Within DFT (r2SCAN), HfMo2SnS8 (P2/m) (at 4 GPa) is found to have a density of states within about 0.4 eV of the Fermi level of 0.282 states/eV per atom.
LaScAl2O6 (P4/mmm) (at 9 GPa) was studied in DFT-PBEsol, where its volume equals 9.7 Å³/atom.
TaPt6Sn (P4/mmm) was studied in HSE12s+SOC, where its volume equals 15.8 Å³/atom.
Within r2SCAN+D3(BJ), BiS2 (bismuth disulfide) (C2/m) is found to have a shortest distance from Bi to its first shell of neighbours of 2.616 Å and a longest distance from Bi to its first shell of neighbours of 3.411 Å.
In2HfCl6 (P-3m1) was studied in DFT (r2SCAN), where its calculated band gap equals 3.21 eV.
Within DFT-PBEsol, Ti3Ru2Ga3 (P-62m) is found to have a density of states within about 0.2 eV of the Fermi level of 0.684 states/eV per atom.
H8TiP2F6 (P-3m1) was studied in SG4, where its mean electronic relative permittivity equals 2.529, its long-wavelength refractive index (mean over directions) equals 1.590 and its birefringence (extraordinary less ordinary index) equals -0.021.
Within SCAN, Zr2AgGa3 (R-3m) is found to have a density of states within about 0.2 eV of the Fermi level of 0.515 states/eV per atom.